Calculated properties

At the DFT-PBEsol level, Ba2BiTaO6 (C2/m) (-0.5% biaxial strain in the (001) plane) shows an energy relative to the unstrained cell of 0.506 meV/atom and a mean in-plane stress, positive in tension of -0.955 GPa.

At the PET-MAD-S 1.6+D3(BJ) (machine-learned potential) level, Bi2Sb2Se3Te3 (Cm, #8) (+3% biaxial strain in the (001) plane) shows an energy relative to the unstrained cell of 7.416 meV/atom and a mean in-plane stress, positive in tension of 1.207 GPa.

At the DFT-PBE level, Sn7Si (P3m1, #156) (+0.75% biaxial strain in the (10-10) plane) shows an energy relative to the unstrained cell of 0.925 meV/atom and a mean in-plane stress, positive in tension of 0.597 GPa.

According to GFN1-xTB (tight binding), TiW2MoS8 (P3m1, #156) (-1.5% uniaxial strain along [11-20]) has an energy relative to the unstrained cell of 1.965 meV/atom and a uniaxial stress, positive in tension of -2.534 GPa.

At the CHGNet 0.3.0 (machine-learned potential) level, TaW6 (C2/m, #12) (-2.4% biaxial strain in the (001) plane) shows an energy relative to the unstrained cell of 11.71 meV/atom and a mean in-plane stress, positive in tension of -4.981 GPa.

According to MACE-MPA-0 (machine-learned potential), a nanosheet of CoMoS2Se2 (+3% uniaxial strain in its plane, at right angles to a shortest lattice vector) has an energy relative to the unstrained cell of 8.131 meV/atom and a uniaxial stress, positive in tension of 2.748 N/m.

At the PBE+D3(BJ) level, lutetium oxide iodide (P4/nmm, #129) (+2% biaxial strain in the (001) plane) (remark: doubtful) shows an energy relative to the unstrained cell of 8.370 meV/atom.

At the MACE-MPA-0 (machine-learned potential) level, TbYAl4 (P6/mmm, #191) (-2.4% biaxial strain in the (11-20) plane) shows an energy relative to the unstrained cell of 13.41 meV/atom and a mean in-plane stress, positive in tension of -4.573 GPa.

According to PET-OMAD-S (machine-learned potential), Sr3HfTiO7 (I4mm, #107) (+2.4% uniaxial strain along [100]) has an energy relative to the unstrained cell of 5.882 meV/atom and a uniaxial stress, positive in tension of 5.569 GPa.

According to PET-OMat-S (machine-learned potential), GeSi2O6 (C2, #5) (-1.2% uniaxial strain along [100]) has an energy relative to the unstrained cell of 0.411 meV/atom and a uniaxial stress, positive in tension of -0.818 GPa.

According to SevenNet-l3i5 (machine-learned potential), a nanosheet of elemental phosphorus (+0.8% biaxial strain in its plane) has an energy relative to the unstrained cell of 0.946 meV/atom and a mean in-plane stress, positive in tension of 0.492 N/m.

According to DFT-PBEsol, NaLiNb2O6 (R3, #146) (+3% biaxial strain in the (11-20) plane) has an energy relative to the unstrained cell of 7.399 meV/atom and a mean in-plane stress, positive in tension of 3.165 GPa.